With RPA@PBEsol, we obtain for Ti3Ni5 [Amm2] (remark: doubtful: it includes the strain energy of another functional's geometry) a mixing energy relative to Ti and Ni in the P63/mmc structure of -342.3 meV atom⁻¹.

Calculations on TiNi3 [P63/mmc] with MACE-MPA-0 (machine-learned potential) yield a mixing energy relative to Ti and Ni in the P63/mmc structure of -462.9 meV atom⁻¹.